Co4Ti3 (I4/mmm)
functional: LAK
remark: doubtful
density of states within about 0.2 eV of the Fermi level: 0.466 states/eV per atom
spin polarisation near the Fermi level: 5.53 %
largest spin moment on one atom: 1.796 μB

AgGaSTe (P3m1)
functional: r²SCAN+rVV10
density of states within about 0.2 eV of the Fermi level: 0.598 states/eV per atom

AgAuIn4Yb2 (Amm2), ε_[010] = -1.5%, uniaxial
functional: DFT (PBEsol)
remark: doubtful: the average over energy may be far from the value at the Fermi level itself, and can even change the other way
density of states within about 0.2 eV of the Fermi level: 2.073 states/eV per atom

Al2CoFe4 (R-3m), P = 2 GPa
functional: DFT (PBEsol)
remark: doubtful: the average over energy may be far from the value at the Fermi level itself, and can even change the other way
density of states within about 0.2 eV of the Fermi level: 0.865 states/eV per atom

CoZn3 (I4/mmm)
functional: DFT (PBEsol)
density of states within about 0.2 eV of the Fermi level: 0.552 states/eV per atom
mean Fermi velocity: 3.757 10⁵ m/s

LuMn2Sn2 (I4/mmm), (100) in-plane biaxial strain of -3%
functional: HISS
remark: not the ground state
density of states within about 0.2 eV of the Fermi level: 0.461 states/eV per atom
largest spin moment on one atom: 4.470 μB
energy relative to the unstrained cell: 13.76 meV/atom
mean in-plane stress, positive in tension: -3.316 GPa

Ba2NiAl (R3m)
functional: DFT (r2SCAN)
density of states within about 0.2 eV of the Fermi level: 1.105 states/eV per atom
mean Fermi velocity: 2.746 10⁵ m/s

Al4Co2TaTi (Pmm2)
functional: DFT (PBEsol)
density of states within about 0.2 eV of the Fermi level: 0.412 states/eV per atom